First-principles data

[RS-DDH] Bi₂RbCsS₄ (space group C2), +2.4% shear strain between [100] and [010]: calculated band gap Eg = 3.17 eV
[HISS] TeS₂ (space group C2): calculated band gap Eg = 2.21 eV
[SCAN+rVV10] InMgRh₂ (space group P4/mmm): calculated band gap Eg = 0.00 eV
[rev-vdW-DF2] L12 FePd3 (space group Pm-3m), at 10 GPa: calculated band gap Eg = 0.00 eV; vs experiment: FePd3 (Pm-3m) at ambient pressure: band gap = 0 eV (a metal, no gap)
[DFT (LDA)] ZrLi₂RbCsSe₄ (space group P2): calculated band gap Eg = 2.39 eV
[HSE12] Sn5GeSi3C (space group Cm), -4.5% biaxial strain in the (001) plane: calculated band gap Eg = 0.00 eV
[hybrid DFT (HSE06)] Y₂CS (space group R3m), -1.5% biaxial strain in the (11-20) plane: calculated band gap Eg = 0.99 eV
[LAK] Sc₂O₂S (space group P3̄m1): calculated band gap Eg = 2.71 eV
[HSEsol] LaAg2Al2 (space group I4/mmm), at 3 GPa: calculated band gap Eg = 0.00 eV
[DFT-PBEsol] BiInY₆C₂ (space group Fm3̄m): calculated band gap Eg = 0.00 eV
[LDA+SOC] HfSc₂N₃ (space group P3̄m1): calculated band gap Eg = 0.00 eV
[LAK] NbTiZr₂Ge₂ (space group P4̄m2): calculated band gap Eg = 0.00 eV
[LAK] In₅CuY (space group P4/mmm): calculated band gap Eg = 0.00 eV
[hybrid DFT (HSE06)] ordered In₀.₂₅Al₀.₇₅P (space group P4̄3m), on the lattice of InAl3As4: calculated band gap Eg = 2.52 eV
[GW (G0W0 from r²SCAN)] ZnBeTe₂ (space group Pmc2₁): calculated band gap Eg = 2.70 eV
[DD-PBE0] TaAu₃SSe₃ (space group R3m): calculated band gap Eg = 1.20 eV
[v2-sregTM] La₂SeO₅ (space group Aem2): calculated band gap Eg = 3.61 eV
[hybrid DFT (HSE06)] Sc3Se2S2 (space group C2/m), +1% biaxial strain in the (001) plane: calculated band gap Eg = 0.00 eV
[hybrid DFT (HSE06)] BeSiBi₂ (space group I4̄2d): calculated band gap Eg = 0.67 eV
[HSEsol] Sn2WMoS8 (space group P3m1): calculated band gap Eg = 0.24 eV
[HISS] YCaB₂O₆ (space group R3̄): calculated band gap Eg = 0.00 eV
[HISS+SOC] UK₂O₄ (space group I4/mmm): calculated band gap Eg = 4.18 eV
[MVS] Ga₂S₂BrI (space group Pmm2): calculated band gap Eg = 1.65 eV
[hybrid DFT (HSE06)] Ga₂In₅As₇ (space group R3m): calculated band gap Eg = 0.38 eV
[MS-B86bl] CuRb₂Br₃Cl (space group Amm2), on the lattice of Rb2AgBr3Cl: calculated band gap Eg = 0.66 eV
[M06] InGa3SbAs3 (space group Amm2), at 2 GPa: calculated band gap Eg = 1.28 eV
[OFR2] ZnRu₃V₂ (space group P4/mmm): calculated band gap Eg = 0.00 eV
[DFT (LDA)] PbSiS4 (space group I-4) (remark: doubtful: it relaxed to a cell whose proportions differ from the given one's by over 8%): calculated band gap Eg = 0.65 eV
[SCAN0] BeZnCdS2Se (space group P21): calculated band gap Eg = 4.17 eV
[r²SCAN0] Al₂Ga₄PSb₅ (space group P3m1): calculated band gap Eg = 1.03 eV
[DFT (LDA)] chalcopyrite CdSiP₂, +2% biaxial strain in the (100) plane, other dimensions held: calculated band gap Eg = 1.35 eV; vs experiment: unstrained CdSiP2 (chalcopyrite, I-42d): band gap = 2.2 eV (0 K)
[hybrid DFT (HSE06)] Zn₃HgSeTe₃ (space group R3m), at 1 GPa: calculated band gap Eg = 0.75 eV